MgScGa (P31m), Sn(Ga) center (next to 6 Mg and 3 Sc), 1/9 substitution | r²SCAN+SOC | electronic DOS in a window of about ±0.4 eV centered on the Fermi energy 0.507 states/eV per atom
BaBi2O4 (C2/m) | PBEsol+D3 | hole eff. mass (directional harmonic avg.) 1.472 mₑ
AgCu3 (R-3m), Li substituting for Ag, 25% Li | r²SCAN | electronic DOS in a window of about ±0.4 eV centered on the Fermi energy 0.282 states/eV per atom
Cs2Au2SnS4 (C2/c) | HSEsol | calculated largest energy gap near the Fermi level 3.103 eV | calculated occupied-unoccupied gap 3.103 eV